crystal, symmetry, case, theory, remark, result
"dissociation of adsorbed N(CH3)2 into adsorbed CH3NCH2 and H on the N-covered, Si-terminated Mo3Si(110) surface (14.8 N nm⁻²)", -, surface cell area 1.35 nm², harmonic transition-state theory on rev-vdW-DF2, this method missed its lab check on clean surfaces' barriers; the surface itself rearranges; the layer rearranges into a lower form than its reference; the layer has a lower arrangement that the search missed; counts from the reactant's rearranged layer; may include a further rebuilding of the surface, log10 of the forward rate constant in s⁻¹ (200 °C) 1.6; log10 of the forward rate constant in s⁻¹ (300 °C) 3.5; log10 of the forward rate constant in s⁻¹ (400 °C) 4.8
Ti, "P6_3/mmc, #194", "argon interstitial, p(Ar) = 1 bar, compound formation neglected", PBEsol on rescaled r2SCAN geometries, not checked against measurements, log10 of the solubility in Ar atoms per host atom (100 °C) -84.6; log10 of the solubility in Ar atoms per host atom (400 °C) -50.0; log10 of the solubility in Ar atoms per host atom (800 °C) -33.9
"Si3H8* → SiH3SiHSiH3* + H* elementary reaction on Si-terminated IrSi ((011) facet, axes b < a < c) with an F precoverage of 5.1 per nm²", -, surface cell area 1.57 nm², harmonic transition-state theory on rev-vdW-DF2, this method missed its lab check on clean surfaces' barriers; a bond is so stretched that an adsorbate may be little more than its pieces; an adsorbed state may be short-lived; the saddle is mainly another motion than the bond's breaking, "log10 of the backward rate constant in s⁻¹ (300 °C, per site at unit coverages) -3.2"
CH3 adsorbed on Mo(321) precovered with 1.2 PhEt per nm², -, "1.67 nm² cell, PhEt: ethylbenzene", RPBE//rev-vdW-DF2, the same calculation in rev-vdW-DF2 missed its lab check on clean surfaces; the clean surface's cell may differ in width, change in adsorption energy from the clean surface (positive if weaker) 0.04 eV
m-HfO2, -, "defect pair of a vacancy on the oxygen sublattice and a scandium-for-hafnium substitution, O site with Hf coordination number 3 and average bond distance 2.08 Å, supercell moment 1 μB for charge +2, 0 μB for charge +1", HSE06, such energies were too low in their lab check, vertical emission energy if radiative (electron capture at charge +2) 4.01 eV
bare bixbyite In2O3(111), -, "Cl atom (bonded to 2 In of the surface) of reacted BCl3 (split into BCl2 (on O) and Cl (on In)), coverage 0.56 per nm²", r2SCAN on r2SCAN+rVV10 geometries, other products may be lower, "Bader charge of Cl (ground state) -0.67 e; Bader charge of Cl (with the core hole, counting its charge) 0.02 e; adsorbate's gain of Bader electrons with the core hole (which overstates the charge transfer) 0.28"
the reaction MoO2I* → MoOI* + O* on Si-terminated Mo5Si3(110), -, -, RPBE//rev-vdW-DF2, this method puts whole depositions too far uphill, reaction energy (each species adsorbed separately) -0.42 eV
gaseous Te(iPr)F, -, name: fluoro(isopropyl)tellurium, binary-encounter-Bethe (BEB) theory on G0W0 levels//ωB97X-D3(BJ), not checked against measurements, "electron-impact ionization rate coefficient (Maxwellian electrons, kT = 2 eV) 6.7e-16 m³/s; electron-impact ionization rate coefficient (Maxwellian electrons, kT = 3 eV) 4.2e-15 m³/s; electron-impact ionization rate coefficient (Maxwellian electrons, kT = 5 eV) 2.3e-14 m³/s; electron-impact ionization rate coefficient (Maxwellian electrons, kT = 10 eV) 1.1e-13 m³/s"